First-principles data

* Sc6CoNi3Zn2 (I4mm): LDA (remark: doubtful: it includes the strain energy of another functional's geometry) energy of mixing ΔE_mix (reference states: Sc3Co2Zn and Sc3Ni2Zn, both in space group P4/mmm) -1.746 meV atom⁻¹